| Formula | Space group | Case | Theory | Result |
|---|---|---|---|---|
| monoclinic Mo3TiS2Te6 | Pm | vanadium replacing Mo (next to 2 S and 4 Te), site fraction 1/6 | LDA | density of electronic states g(E) within roughly 0.4 eV on either side of the Fermi level 0.566 states/eV per atom |
| YMo6Se8 | R-3 | - | LDA | density of electronic states g(E) within roughly 0.4 eV on either side of the Fermi level 0.337 states/eV per atom |
| monoclinic Ti2Hf2P5 | C2/m | - | HSE06 | density of electronic states g(E) within roughly 0.4 eV on either side of the Fermi level 0.249 states/eV per atom |
| HfCrAlC | P-6m2 | - | HSE06 | density of electronic states g(E) within roughly 0.4 eV on either side of the Fermi level 0.261 states/eV per atom; spin polarization ratio near the Fermi energy 1.41 %; highest spin magnetic moment among all atomic sites 2.321 Bohr magnetons |